At the DFT-r2SCAN level, Al2GaAg (10-17) [R-3m] shows a work function of 4.3 eV.

According to DFT-HSE06, CdCr2SeS3 [Imm2] has a computed band gap of 1.7 eV.

According to r2SCAN+rVV10, Na2HgGe [P63/mmc] has a bulk modulus of 33 GPa.

At the r2SCAN+U level, Ga2CoO5 [P-1] shows a density of 5.83 g/cm³ and an energy above competing phases of 143 meV/atom.

According to DFT-HSE06, VNaSe2 [R-3m] has a computed least direct gap of 0.82 eV.

At the DFT-r2SCAN level, h-indium manganite [P6_3cm] shows a gain of the lowest order found, collinear or not, over the try's own of 9.0 meV per magnetic atom, a gain of a non-collinear order with the crystal held of 9.3 meV per magnetic atom, an angle between the nearest spins that lie on no one line of 120 °, a gain of a non-collinear order over the lowest collinear one of 9.0 meV per magnetic atom, a gain of a non-coplanar order over the lowest flat or collinear one of 0.0 meV per magnetic atom and a lead of the lowest order, collinear or not, over parallel spins of 81 meV per magnetic atom.

According to r2SCAN+rVV10, Bi2MnSnS6 [Pnnm] has a density of 5.86 g/cm³, an energy above competing phases of 65 meV/atom, a cohesive energy of 3.59 eV/atom and a states at Fermi level of 0.11 per eV per atom.

At the DFT-r2SCAN level, CoHg2MgTe4 [I-42m] shows a density of 6.32 g/cm³, an energy above competing phases of 50 meV/atom and a cohesive energy of 2.40 eV/atom.

According to DFT-r2SCAN, potassium germyl (210) [Pnma] has an ionization energy of 4.7 eV.

According to DFT-r2SCAN, Ni3Pd6Sb [P4/nmm] has a density of 10.90 g/cm³, a cohesive energy of 4.23 eV/atom and a states at Fermi level of 0.784 per eV per atom.

At the r2SCAN+rVV10 level, ruthenium trioxide [R-3c] shows a density of 5.78 g/cm³, an energy above competing phases of 135 meV/atom, a cohesive energy of 4.62 eV/atom and a states at Fermi level of 0.41 per eV per atom.

At the r2SCAN+rVV10 level, cobalt(II) telluride [P4/nmm] shows an energy of formation of 0.0 eV/atom. In the lab, CoTe (NiAs type, P63/mmc) shows a formation enthalpy of -37.6 kJ/mol (298 K).

According to DFT-r2SCAN, YCa2P [Ibam] has a density of 2.48 g/cm³, an energy above competing phases of 92 meV/atom, a cohesive energy of 3.76 eV/atom and a states at Fermi level of 0.72 per eV per atom.

At the DFT-r2SCAN level, Mn3TaC [Pm-3m] shows a bulk modulus of 211 GPa.

At the revTPSS level, IrLaSi [P2_13] shows an energy of formation of -0.9 eV/atom.

At the DFT-r2SCAN level, Ba2Sb2Te5 [P2_1/c] shows an energy of formation of -1.0 eV/atom.

According to DFT-r2SCAN, GaSc2N3 [P6_3/mmc] has an energy of formation of -1.4 eV/atom.

According to r2SCAN+rVV10, In2TeSe5 [P1] has an energy of formation of -0.4 eV/atom.

At the r2SCAN+rVV10, quasi-harmonic to first order level, Bi9AgLi26 [P6_3/mcm] shows a mean linear thermal expansion at 300 K by r2SCAN of 22.9 10⁻⁶/K, a mean Grüneisen parameter at 300 K by r2SCAN of 1.02 and a thermal pressure coefficient at 300 K by r2SCAN of 1.80 MPa/K.

At the DFT-r2SCAN level, Hf2Ni3Si4 [Cmce] shows a bulk modulus of 192 GPa.

At the DFT-r2SCAN level, AlTiGeF9 [F23] shows a volume of 16 Å³/atom.

According to DFT-HSE06, VFeF5 [P4_2/mnm] has a mean altermagnetic splitting in HSE06 of 0.012 eV.

At the r2SCAN+rVV10 level, Ag4ZrAs3 [Pm] shows a volume of 19 Å³/atom.

At the r2SCAN+rVV10 level, YBiIrO5 [Pnma] shows a volume of 14 Å³/atom.